DFT results

Experimentally, Na3Sb (P63/mmc) has a band gap of 1.1 eV (α). With GW (G0W0 from PBE), we obtain for hexagonal Na₃Sb a calculated minimum direct band gap of 1.040 eV.

Calculations on Bi₃SbTe₆ (No. 160) (-1.5% (0001) biaxial strain, out-of-plane dimension fixed) with DFT-r2SCAN yield a calculated minimum direct band gap of 0.579 eV.

Calculations on MgSn₂O₄ (No. 12) with DFT-r2SCAN yield a calculated minimum direct band gap of 1.387 eV.

With DFT-r2SCAN, we obtain for AlGa₃N₂AsP (No. 8) a calculated minimum direct band gap of 0.437 eV.

Calculations on TaVO₅ (No. 10) with HSEsol yield a calculated minimum direct band gap of 2.592 eV.

Calculations on Sc₅In₂N₇ (No. 12) (+1.6% equibiaxial strain in (010)) with B3LYP yield a calculated minimum direct band gap of 2.387 eV.

With DFT-HSE06, we obtain for rhombohedral KNbO₃ a calculated minimum direct band gap of 4.713 eV.

In the lab, unstrained SrTiO3 (cubic perovskite, Pm-3m) shows a smallest direct gap of 3.75 eV (Γ-Γ). With DFT-HSE06, we obtain for cubic SrTiO₃ (+4.5% equibiaxial strain in (001)) a calculated minimum direct band gap of 3.422 eV.